Calculated properties

[PBEsol] MoP [I41md]: wavenumber of the lowest-lying optical phonon at the Brillouin zone centre (negative if imaginary) = 154.2 cm-1
[LDA] CdHgTe2 [P3m1], (0001) in-plane biaxial strain of +2%: wavenumber of the lowest-lying optical phonon at the Brillouin zone centre (negative if imaginary) = 23.17 cm-1
[WC] cubic ReO3, (110) in-plane biaxial strain of +1%: wavenumber of the lowest-lying optical phonon at the Brillouin zone centre (negative if imaginary) = 347.2 cm-1
[PBE+D3(BJ)] tetragonal BiOCl [P4/nmm], uniaxial strain ∥ [001]: +1%: wavenumber of the lowest-lying optical phonon at the Brillouin zone centre (negative if imaginary) = 69.34 cm-1, average high-frequency dielectric constant = 6.094, mean long-wavelength refractive index = 2.469, birefringence n_∥ − n_⊥ relative to the optic axis = -0.293 [expt.: unstrained BiOCl (bismoclite, P4/nmm): size of the birefringence 0.03 (at 589 nm); unstrained BiOCl (tetragonal, E0_1 type, P4/nmm): refractive index 2.15 (at 589 nm)]
[MACE-MPA-0 (machine-learned potential)] hcp Mg, at 4 gigapascals: wavenumber of the lowest-lying optical phonon at the Brillouin zone centre (negative if imaginary) = 133.3 cm-1
[MACE-MPA-0 (machine-learned potential)] Cd5SSe4 [R3m]: wavenumber of the lowest-lying optical phonon at the Brillouin zone centre (negative if imaginary) = 23.25 cm-1
[PET-OMAD-S (machine-learned potential)] In6PAs5 [P3m1], +2.4% (0001) biaxial strain, out-of-plane dimension fixed: wavenumber of the lowest-lying optical phonon at the Brillouin zone centre (negative if imaginary) = 28.62 cm-1
[PBE] TiNbMo2 [C2/m], applied [001]–[010] shear of +1.5%: wavenumber of the lowest-lying optical phonon at the Brillouin zone centre (negative if imaginary) = 160.2 cm-1
[PBE] hexagonal H4NF, applied [1-100]–[0001] shear of +6.75%: wavenumber of the lowest-lying optical phonon at the Brillouin zone centre (negative if imaginary) = 59.86 cm-1, average high-frequency dielectric constant = 1.781, mean long-wavelength refractive index = 1.334 [expt.: unstrained H4NF (solid, P63mc): refractive index 1.315 (at 589 nm, hexagonal)]
[MACE-MPA-0 (machine-learned potential)] Pt2ZnCoO4 [P2/m]: wavenumber of the lowest-lying optical phonon at the Brillouin zone centre (negative if imaginary) = 68.60 cm-1
[PBEsol] SrCaTi2O6 [I-42m], applied [100]–[001] shear of +4.5%: wavenumber of the lowest-lying optical phonon at the Brillouin zone centre (negative if imaginary) = -48.66 cm-1
[vdW-DF2] LiInO2 [P4/mmm], at 15 gigapascals: wavenumber of the lowest-lying optical phonon at the Brillouin zone centre (negative if imaginary) = -419.1 cm-1